NdTeSe2O (#129) was studied in SevenNet-l3i5 (machine-learned potential) (remark: without LO-TO splitting), where its highest-frequency Γ mode without LO–TO splitting equals 427 cm^-1.
InGaBSb3 (#44) was studied in PBEsol (remark: without LO-TO splitting), where its highest-frequency Γ mode without LO–TO splitting equals 478 cm^-1.
Within PET-MAD-S 1.6 (machine-learned potential), Li2ZnCl2Br2 (#65) (remark: without LO-TO splitting) is found to have a highest-frequency Γ mode without LO–TO splitting of 321 cm^-1.
Within PBEsol, PdNiGe (#129) (-1.5% (110) biaxial strain) (remark: without LO-TO splitting) is found to have a highest-frequency Γ mode without LO–TO splitting of 318 cm^-1.
TiMo (#65) was studied in PBEsol (remark: without LO-TO splitting), where its highest-frequency Γ mode without LO–TO splitting equals 237 cm^-1.
Within r2SCAN, HfRh2Ni (#123) (remark: without LO-TO splitting) is found to have a highest-frequency Γ mode without LO–TO splitting of 227 cm^-1.
Mg2Cd3Se5 (#166) was studied in HSE06 (remark: without LO-TO splitting), where its highest-frequency Γ mode without LO–TO splitting equals 300 cm^-1.
Within PBEsol, InB3AsBi3 (#38) (remark: without LO-TO splitting) is found to have a highest-frequency Γ mode without LO–TO splitting of 550 cm^-1.
CaMnCr4Se8 (F-43m) (+1% uniaxial strain along [111], other dimensions held) was studied in r2SCAN (remark: without LO-TO splitting), where its highest-frequency Γ mode without LO–TO splitting equals 283 cm^-1.
TiPtHg (P4/nmm) (+2.4% shear strain between [100] and [001]) was studied in r2SCAN (remark: without LO-TO splitting), where its highest-frequency Γ mode without LO–TO splitting equals 258 cm^-1.
Within PBEsol, CaOs2Al3 (#123) (remark: without LO-TO splitting) is found to have a highest-frequency Γ mode without LO–TO splitting of 367 cm^-1.
InGa4P2As3 (R3m) was studied in PET-OMat-S (machine-learned potential) (remark: without LO-TO splitting), where its highest-frequency Γ mode without LO–TO splitting equals 353 cm^-1.
VW3CN3 (P3m1) was studied in SevenNet-l3i5 (machine-learned potential) (remark: without LO-TO splitting), where its highest-frequency Γ mode without LO–TO splitting equals 750 cm^-1.
Within PBEsol, NbNi5 (#216) (remark: without LO-TO splitting) is found to have a highest-frequency Γ mode without LO–TO splitting of 461 cm^-1.
barium pernitride (BaN2) (#15) was studied in r2SCAN (remark: without LO-TO splitting), where its highest-frequency Γ mode without LO–TO splitting equals 1636 cm^-1.
Hf2TaNi (P4/mmm) was studied in r2SCAN (remark: without LO-TO splitting), where its highest-frequency Γ mode without LO–TO splitting equals 171 cm^-1.
Within PBEsol, InGaSe2 (#140) (using the InGaTe2 cell parameters) (remark: without LO-TO splitting) is found to have a highest-frequency Γ mode without LO–TO splitting of 248 cm^-1.
Within PBEsol, GaAl3AsSb3 (#38) (P = 4 GPa) (remark: without LO-TO splitting) is found to have a highest-frequency Γ mode without LO–TO splitting of 367 cm^-1.
Within PET-OMat-S+D3(BJ) (machine-learned potential), H3SBr (#160) (under uniaxial strain of -1.5% in the [1-100] direction) (remark: without LO-TO splitting) is found to have a highest-frequency Γ mode without LO–TO splitting of 2095 cm^-1.
Within PBEsol, Pb4SnTe5 (#71) (remark: without LO-TO splitting) is found to have a highest-frequency Γ mode without LO–TO splitting of 115 cm^-1.
Cd3Se2Te (#156) (+1.5% (0001) biaxial strain) was studied in SevenNet-0 (machine-learned potential) (remark: without LO-TO splitting), where its highest-frequency Γ mode without LO–TO splitting equals 169 cm^-1.
Within PET-MAD-S 1.6 (machine-learned potential), Hg7S2Te5 (#160) (remark: without LO-TO splitting) is found to have a highest-frequency Γ mode without LO–TO splitting of 243 cm^-1.
FrLiHgS2 (#119) ([110]–[001] shear strain: +2.25%) was studied in r2SCAN (remark: without LO-TO splitting), where its highest-frequency Γ mode without LO–TO splitting equals 298 cm^-1.
Within LDA, 1T-titanium disulfide (#164) (under uniaxial strain of +1% in the [11-20] direction) (remark: without LO-TO splitting) is found to have a highest-frequency Γ mode without LO–TO splitting of 388 cm^-1.
Within PBEsol, Mg3Mn2HgS6 (#156) (remark: not the ground state; without LO-TO splitting) is found to have a highest-frequency Γ mode without LO–TO splitting of 386 cm^-1.
Li2LaYTe4 (P2/m) was studied in r2SCAN (remark: without LO-TO splitting), where its highest-frequency Γ mode without LO–TO splitting equals 217 cm^-1.
Within PBEsol, CaLaIn4 (#44) (remark: without LO-TO splitting) is found to have a highest-frequency Γ mode without LO–TO splitting of 164 cm^-1.
MgTi2Cr (#123) was studied in HISS (remark: without LO-TO splitting), where its highest-frequency Γ mode without LO–TO splitting equals 361 cm^-1.
BaMgPO4F (#15) was studied in HSE06 (remark: without LO-TO splitting), where its highest-frequency Γ mode without LO–TO splitting equals 1047 cm^-1.
In3Ga2As4Sb (#160) was studied in PET-OMAD-S (machine-learned potential) (remark: without LO-TO splitting), where its highest-frequency Γ mode without LO–TO splitting equals 248 cm^-1.
Within PBEsol, Ti4NbCu3 (#123) (remark: without LO-TO splitting) is found to have a highest-frequency Γ mode without LO–TO splitting of 260 cm^-1.
Within PBEsol, Ir5Pt3 (#123) (remark: without LO-TO splitting) is found to have a highest-frequency Γ mode without LO–TO splitting of 201 cm^-1.